{"formula": "hexagonal TaMoSe2S2", "sg": "P-6m2", "xc": "r2SCAN+rVV10", "atomic volume [Å³ per atom]": 20.1}
{"formula": "rhombohedral Sc8GeTe4Se3", "sg": "R-3m", "xc": "r²SCAN", "atomic volume [Å³ per atom]": 22.9}
{"formula": "half-Heusler ZrIrSb", "xc": "r²SCAN", "atomic volume [Å³ per atom]": 21.1}
{"formula": "Nb4Ru4Ir5", "sg": "I4/m", "xc": "r²SCAN", "atomic volume [Å³ per atom]": 15.1}
{"formula": "tetragonal Cs4OBr2", "sg": "I4/mmm", "xc": "r2SCAN+rVV10", "atomic volume [Å³ per atom]": 41.5}
{"formula": "ZnInVF6", "sg": "C2", "xc": "r2SCAN+U", "atomic volume [Å³ per atom]": 16.2}
{"formula": "Sr2CaAu6", "sg": "P6/mmm", "xc": "r²SCAN", "atomic volume [Å³ per atom]": 24.5}
{"formula": "Mn2P4O13", "sg": "C2/c", "xc": "r2SCAN+U+rVV10", "atomic volume [Å³ per atom]": 12.8}